Formula & Symmetry & Case & Theory & Remark & Isotropic ²⁹Si hyperfine parameter A$_{iso}$ [MHz] & A$_{dip}$(²⁹Si) (A∥ = A$_{iso}$ + 2A_dip) [MHz] \\
\hline
4H-SiC & P6$_3$mc & Ir interstitial, 4H polytype, charge 0, spin 1/2, about C1 symmetry, nucleus: Si with 4 C at 1.80 to 1.89 Å, 5.38 Å from the atom with the most spin & r2SCAN on HSE06 geometries & the isotropic part lacks core polarization & -15.3 & -1.43 \\